DFT results

Q: What does DLPNO-CCSD(T)/CBS//B3LYP-D4 plus ωB97M-V/SMD solvation give for the process H2O2 + SiH(OH)2(GeH3) → H2O + SiH(OH)2(OGeH3) in the aqueous phase (un-ionized molecules at 1 M in pure water, without explicit solvation) (remark: checked against only a few measurements)?
A: The ΔrG(25 °C) is -481.9 kJ mol⁻¹.

Q: What does DFT-r2SCAN give for wz-GaN:Zn,Zr with 8.33% Zn and 8.33% Zr as percentages of all cation sites ((0001) growth plane, -2% biaxial strain, disorder represented by a single quasi-random Ga40Zn4Zr4N48 supercell) (remark: not checked against measurements)?
A: The kt2 (electromechanical coupling) is 1.5 %.

Task: estimate the DFT-PBEsol result for one adsorbed Rh atom on an Mo(100) substrate (remark: the same calculation in r2SCAN+rVV10 missed its lab check on barriers; a lower route may have been missed; probably depends on the cell's size).
Answer: activation barrier for atomic exchange between the adatom and the surface layer 0.963 eV

Task: estimate the RPBE//rev-vdW-DF2 result for an adlayer of CH3O on the Si-terminated (111) surface of C54 TiSi2 (1.36 nm² surface supercell) (remark: not checked against measurements; the surface itself rearranges; at best metastable in rev-vdW-DF2; may be far too high, as forms that rebuild the surface were set aside).
Answer: ΔEf per adsorbate at θ = 12.5 nm⁻² (ref. CH4(g), H2O(g), H2(g)) 1.57 eV and ΔEf per adsorbate at θ = 13.2 nm⁻² (ref. CH4(g), H2O(g), H2(g)) 1.78 eV

Q: What does optB88-vdW//rev-vdW-DF2 give for a (11-20)-oriented TaSi2 surface (space group No. 181) (outer planes as cut: TaSi2/Si2/Ta2/Si2 at depths of 0.0/1.1/1.2/1.3 Å) (remark: not checked against measurements)?
A: The E_surf is 2.3 J/m^2.

Q: What does scalar-relativistic Hartree-Fock give for an isolated neutral O–Nb atom pair (pair energy minus the sum of the isolated-atom energies, lowest state found) (remark: not checked against measurements)?
A: The energy relative to the separated atoms at R = 1 Å is 37.15 eV, the energy relative to the separated atoms at R = 1.1 Å is 19.63 eV, the energy relative to the separated atoms at R = 1.2 Å is 9.261 eV, the energy relative to the separated atoms at R = 1.3 Å is 3.040 eV and the energy relative to the separated atoms at R = 1.4 Å is -0.607 eV.

Task: estimate the rev-vdW-DF2//r2SCAN+rVV10 result for the etch step *Rh + *F → RhF(g) (the Rh is an adatom, and takes F from the terrace) on Rh(111) with 1.0 F per nm² on its terrace (0.99 nm² cell) (remark: not checked against measurements; its electronic state is in doubt; r2SCAN+rVV10's magnetism here may be an artefact; the saddle may be that of another motion).
Answer: barrier height 0.11 eV and reverse barrier from the adsorbed products 0.25 eV

Task: estimate the DFT-PBEsol result for P21/c HfO2 (in-plane cell vectors of the polar phase's (101) plane scaled by +2% biaxial strain, own orientation of lowest energy) (remark: not checked against measurements).
Answer: pseudocubic lattice parameter, shortest axis 4.984 Å, intermediate pseudocubic lattice parameter 5.093 Å and long-axis lattice parameter of the pseudocubic cell 5.118 Å

Task: estimate the scalar-relativistic r2SCAN result for an isolated neutral He–In atom pair (lowest-lying electronic state obtained).
Answer: E(HOMO) at a distance of 0.7 Å -4.55 eV, E(HOMO) at a distance of 0.8 Å -4.24 eV, E(HOMO) at a distance of 0.9 Å -3.98 eV, E(HOMO) at a distance of 1 Å -3.78 eV, E(HOMO) at a distance of 1.1 Å -3.63 eV and E(HOMO) at a distance of 1.2 Å -3.51 eV

Q: What does r2SCAN+rVV10 give for one H2O molecule in BPSG dielectric containing three boron and two phosphorus atoms per 14 silicon atoms (represented by Si28B6P4O75) (bottleneck ring of one model cell (6 Si, 1 B, 1 P, 8 O), center-to-nearest-atom distance 2.13 Å in the undisturbed glass, minimum contact distance 1.77 Å (H···O)) (remark: the glass is a bond-switching model; a lower path may be missing)?
A: The length of the diffusive jump over the energy barrier is 2.3 Å, the maximum displacement of any glass atom between the initial and final states of the hop is 0.6 Å, the hopping barrier for that one jump from its shallower minimum, using coarser settings is 0.07 eV and the Em of that single hop from its lower-energy site (coarser settings) is 0.48 eV.

Task: estimate the scalar-relativistic MP2 result for an isolated neutral Mn–Ni atom pair (lowest electronic state found, head-on collision, vs. center-of-mass energy) (remark: not checked against measurements; less sure, as one determinant describes the pair poorly).
Answer: distance of closest approach r0 at E = 1 eV 1.808 Å, distance of closest approach r0 at E = 3 eV 1.555 Å and distance of closest approach r0 at E = 1000 eV 0.519 Å

Task: estimate the HSE06 (partly with r2SCAN force constants) + T-matrix and Boltzmann transport result for Mg substituting for Zn in ZnO (N_defect = 1E+20 cm-3, zero defect charge) (remark: the same calculation in r2SCAN missed its lab check).
Answer: lattice thermal conductivity perpendicular to the c axis at 300 K 48.5 W/mK and c-axis lattice thermal conductivity κL at 300 K 50.3 W/mK